Formula, Symmetry, Case, Method, Remark, Result
LaYScGaC, Pmmm, -, r2SCAN meta-GGA, -, distance from scandium to the furthest atom in its first coordination sphere 2.270 Å
CoCu3Al, I4mm, -, GGA-PBEsol, -, DOS within ~0.2 eV of EF 0.757 states/eV per atom; spin polarization P close to the Fermi level -56.01 %; maximum spin magnetic moment on a single atom 1.311 μB
LuAu2, P6/mmm, "+3.6% uniaxial strain along [0001], other dimensions held", WC, doubtful, total energy per atom referenced to zero strain 9.770 meV per atom
MoAsP, Pca2_1, -, MS0, -, DOS within ~0.4 eV of EF 0.212 states/eV per atom
ZrRuOsAl, F-43m, -, MACE-MPA-0 (machine-learned potential), -, ΔEf -0.55 eV/atom
Nb4W2Mo3, P-3m1, -1% biaxial strain in the (0001) plane, r2SCAN meta-GGA, -, average volume per atom 16.5 Å³/atom
Ba3Ag2Sb4, C2/m, +1.5% shear strain between [001] and [010], GGA-PBEsol, -, total energy per atom referenced to zero strain 0.081 meV per atom; shear stress 0.148 GPa
HgSbAs, C2/m, -, TM, doubtful: it includes the strain energy of another functional's geometry, ΔEf 0.10 eV/atom
ordered Sn0.1Ge0.1Si0.8, Imm2, "+2% uniaxial strain along [001], other dimensions held", GFN1-xTB (tight binding), -, "total energy per atom referenced to zero strain 3.321 meV per atom; σ (uniaxial, tension positive) 2.275 GPa"
MnRhCoAl, F-43m, -, SevenNet-0 (machine-learned potential), -, incompressibility 205 GPa
La2Y2O4I3Br, I4mm, -, rev-vdW-DF2, -, calculated minimum direct band gap 3.362 eV
RhCoRu2Ni2, Cm, at 4 GPa, HSE06 hybrid DFT, "doubtful: the run may have ended in a false, metastable or unconverged electronic or spin state", net magnetization 1.09 μB per atom
K4ThS4, C2/m, -, HSE06 hybrid DFT, -, ΔEf -1.59 eV/atom
Zr4HfAlN6, C2/m, "+1% biaxial strain in the (001) plane, other dimensions held", HSE06 hybrid DFT, -, calculated bandgap 0.00 eV
ScInTe3, Cmc21, -4.5% uniaxial strain along [100], rev-vdW-DF2, -, average volume per atom 32.1 Å³/atom
strontium indate, Ama2, -, GGA-PBEsol, -, ΔEf -1.83 eV/atom
Ta2WSiC4, P3m1, +1.5% biaxial strain in the (0001) plane, GGA-PBEsol, -, average volume per atom 12.9 Å³/atom
Nb8Co, Fmmm, at 4 GPa, HSE06 hybrid DFT, -, calculated bandgap 0.00 eV
Au2Ag2SnBi, Cmcm, -, r2SCAN meta-GGA, -, DOS within ~0.4 eV of EF 0.344 states/eV per atom
Mo3S4Se2, Cm, +3% biaxial strain in the (001) plane, r²SCAN+D3(BJ), -, average volume per atom 19.2 Å³/atom
MgHfZrAg, P4mm, -, HSE06 hybrid DFT, -, calculated bandgap 0.00 eV
layered lithium niobite, -, +1.5% uniaxial strain along [1-100], GGA-PBEsol, -, "direction-averaged hole mass mh (harmonic mean) 0.618 m_e; total energy per atom referenced to zero strain 2.427 meV per atom; σ (uniaxial, tension positive) 5.862 GPa"
KAlZr2O6, Pmmm, -, HSE06@PBE, -, calculated minimum direct band gap 4.028 eV
ScV2B6, P63/mmc, -, PBEsol+DMFT, -, largest long-lived d-shell local moment in the paramagnetic state 0.192 μB; max. instantaneous d moment 1.782 μB; quasiparticle mass enhancement factor m*/mb 1.179